First-principles data

Q: What does r²SCAN give for Mg$_{2}$MoSe$_{8}$W in C2, no. 5 (remark: doubtful: it includes the strain energy of another functional's geometry)?
A: The enthalpy of mixing ΔH$_{mix}$ from the C2/c end members MgWSe$_{4}$ and MgMoSe$_{4}$ is -0.061 meV per atom.